Computed values

PBEsol run on yttrium scandium nitride (YSc₂N₃) in Cmcm, (100) surface plane, 17.1 Å thick finished: E_vac − E_VBM = 3.35 eV
HSE06 run on MoSi₇C₈ in I4̄m2, B_Si (site 1 of 2), 1 out of 14 (remark: doubtful: it includes the strain energy of another functional's geometry) finished: energy of substitution = 1.37 eV
vdW-DF2 run on Pb₂SnSTe₂(112̄0) in P3̄m1, 4.4 Å thick finished: E_vac − E_VBM = 4.58 eV
PBEsol run on RhPtCu₄ intermetallic in P4/mmm, (110) surface plane, 5.7 Å thick finished: electronic density of states near the Fermi level (within about 0.2 eV) = 0.970 states/eV per atom